Simulation summary

formula, system, theory, remark, "log10 uptake-rate ratio, Ru(0001) over La2O3, at 150 °C (lower bound)", "log10 uptake-rate ratio, Ru(0001) over La2O3, at 250 °C (lower bound)", "log10 uptake-rate ratio, Ru(0001) over La2O3, at 350 °C (lower bound)", "upper bound of log_10(r_Ru(0001)/r_La2O3), r = uptake rate, at 150 °C", "upper bound of log_10(r_Ru(0001)/r_La2O3), r = uptake rate, at 250 °C", "upper bound of log_10(r_Ru(0001)/r_La2O3), r = uptake rate, at 350 °C"
"bare Ru(0001) versus hydroxylated hexagonal La2O3(0001), with 10.0 OH per nm²", "initial uptake of tricarbonyl(trimethylenemethane)ruthenium with no inhibitor, partial pressure of the precursor: 10 Pa", transition-state theory on rev-vdW-DF2//r2SCAN+rVV10 (no better than guessing on published processes), "this method missed its lab check on sticking probabilities; first steps on ideal surfaces, not a film's selectivity; the limits are for a further step that takes 1 s or no time; the slab has a lower form; this approach missed its lab check on selectivity; uptake on Ru(0001) may be too high", 6.0, 5.9, 5.8, 7.7, 9.9, 11.3